YScIn2N4 (P4mm), (110) surface, 7.0 Å film; r²SCAN; calculated energy gap 0.9 eV
Cr2Pd2Ag3Au (Fmmm); r²SCAN; Poisson's ratio from the Hill-averaged bulk and shear moduli 0.337; longitudinal wave velocity of the polycrystalline aggregate 4.173 km/s; polycrystalline transverse sound velocity 2.072 km/s; Debye temperature (elastic) 273.7 K
WPt3 (P63/mmc); MACE-MPA-0 (machine-learned potential); formation energy from the elements -0.2 eV per atom
Sc3Sb2S (P-3m1); r²SCAN; DOS within ~0.2 eV of EF 0.331 states/eV per atom
(11-20)-oriented Cd2ZnSe3 surface (P3m1), 4.2 Å thick; PBEsol+D3 (remark: doubtful: it includes the strain energy of another functional's geometry); surface energy σ 0.4 J/m²
Cd5HgS4Te2 (P1), Se substituting for S (site 3 of 4), 1 in 16; PET-OMAD-S+D3(BJ) (machine-learned potential); substitution energy 0.3 eV
(100)-oriented ScNiC2 surface (P4/nmm), 10.0 Å thick; PBEsol; work function φ 3.8 eV
K2MnI3Cl3 (Fmm2); HSE06 (remark: doubtful: the cell and its end members may not have kept one structure); enthalpy of mixing ΔH_mix from the Fm-3m end members K2MnCl6 and K2MnI6 13.30 meV atom⁻¹
SnSSe, neutral Sn vacancy (next to 4 S and 2 Se) in a sheet, supercell of 24 atoms; r²SCAN; ionization potential 5.9 eV
Sc2Rh4ZnAgB (I4mm); PBEsol; mean atomic volume 14 Å³ per atom
Hf2Zr3Sb3 (P63/mcm), Ta incorporated on the Hf sublattice, substituted fraction x = 1/8; HSE06; DOS within ~0.4 eV of EF 0.662 states/eV per atom
CuB2C8N8 (C2/m), sheet, 2 layers; SevenNet-0+D3(BJ) (machine-learned potential); cleaving energy 0.3 J/m²